DFT results

Ca3PtAl3Sn2 (P-62m), (10-10) surface, 12.5 Å film by r²SCAN+SOC => D(E) averaged from about 0.2 eV below to about 0.2 eV above EF 0.449 states/eV per atom
V9Te8 (#1), Nb_V (site 1 of 9), substitution level 1/18 by DFT (LDA) (remark: doubtful: it includes the strain energy of another functional's geometry) => substitution energy -0.13 eV
RbSc5Te7Se (#8) by DFT-r2SCAN => E_form -1.55 eV atom⁻¹
NaNpCO5 (100) surface (#31), thickness t = 9.7 Å by DFT-PBEsol => EA 2.84 eV